First-principles data

Task: estimate the HISS result for the (001) Y₂GaTe surface (Cmcm) (thickness t = 8.2 Å).
Answer: calculated band gap 0.00 eV

Task: estimate the r²SCAN result for Ni at the Nb position in CuAu-type NbIr (sublattice concentration 1/16).
Answer: unit cell dimension a 2.859 angstrom, c-axis lattice parameter 3.838 angstrom, average of the 12 shortest interatomic distances from the doping site 2.723 angstrom and volume change per atom -0.993 %

Task: estimate the MS-PBEl result for neutral antisite Sc on the Y sublattice (site 1 of 2) in Y₂Sc₂In₃N₇ (R3m) (42-atom cell, μi = μi(pure element)) (remark: doubtful: it includes the strain energy of another functional's geometry).
Answer: ΔEf -0.43 eV

Task: estimate the GGA-PBEsol result for Fe substituting for Ni (8-fold site) in Ti3Ni4 (R-3) (1 in 16).
Answer: DOS near EF (about ±0.4 eV) 0.868 states/eV per atom

Q: What does GGA-PBEsol give for Na at the Ca position in ordered Sr₀.₇₅Ca₀.₂₅F₂ (I4/mmm) (sublattice concentration 1/4)?
A: The energy of substitution is 7.05 eV.

Task: estimate the GGA-PBEsol result for the (112̄0) ordered In₀.₂Ga₀.₈P₀.₂Sb₀.₈ surface (R3m) (thickness t = 6.4 Å).
Answer: surface energy 0.51 J m⁻²

Task: estimate the MACE-MPA-0 (machine-learned potential) result for a neutral Au interstitial in AuAsTe₄ (C2/m) (36-atom cell, μi = μi(pure element)).
Answer: ΔEf 1.01 eV

Task: estimate the r²SCAN result for Ag at the Mg position (4-fold site) in beta′-Mg₉Si₅ (sublattice concentration 1/18).
Answer: unit cell dimension a 7.143 angstrom, c-axis lattice parameter 12.16 angstrom, average of the 4 shortest interatomic distances from the doping site 2.727 angstrom and volume change per atom -0.996 %

Task: estimate the GGA-PBEsol result for the (001) NiAl₁₂ surface (Im3̄) (thickness t = 11.2 Å) (remark: doubtful).
Answer: DOS near EF (about ±0.2 eV) 0.400 states/eV per atom

Task: estimate the MS0 result for Hg at the Au position in ordered Mg₁.₅Zn₀.₅Au (P4/mmm) (sublattice concentration 1/16) (remark: doubtful: it includes the strain energy of another functional's geometry).
Answer: energy of substitution 0.74 eV

Q: What does SevenNet-l3i5 (machine-learned potential) give for neutral antisite Ta on the W sublattice (site 1 of 2) in TaNb₃W₂C₃ (P3m1) (36-atom cell, μi = μi(pure element))?
A: The ΔEf is -1.02 eV.

Q: What does r2SCAN+SOC give for Ga at the Ge position (next to 4 Ni, 1 Pd and 4 Pt) in PdPtNi₂Ge₂ (P4mm) (sublattice concentration 1/8)?
A: The energy of substitution is -0.38 eV.

Q: What does GGA-PBEsol give for AlGaNb2O8 (P-1)?
A: The electron effective mass m* is 1.21 m_e.

Task: estimate the r2SCAN+D3(BJ)-ATM result for the neutral In vacancy (next to 3 In and 2 Zn) in BaZnIn₆ (P4/mmm) (32-atom supercell).
Answer: DOS near EF (about ±0.4 eV) 0.301 states/eV per atom

Task: estimate the HSE result for magnesium aluminium oxide spinel.
Answer: calculated band gap 7.20 eV

Q: What does AM05 give for NbV₂Ru₆Zn₃ (Immm) (remark: doubtful: it includes the strain energy of another functional's geometry)?
A: The E_form is -0.20 eV per atom.